AuHgCuLa [Amm2, orthorhombic], 1 + 1 superlattice by PBEsol => DOS near EF (about ±0.4 eV) 0.549 states/eV per atom
Ag₃Cu₃Ti₂ [Pmm2, orthorhombic], 1 + 1 superlattice by r²SCAN => average distance from Ag to its 12 nearest neighbors 2.772 Å
Y₁₀CP [R3̄m, rhombohedral], 1 + 1 superlattice by PBEsol => formation energy from the elements -0.30 eV per atom
CuSr₂O₃ [Immm, orthorhombic] by PBEsol => formation energy from the elements -2.17 eV per atom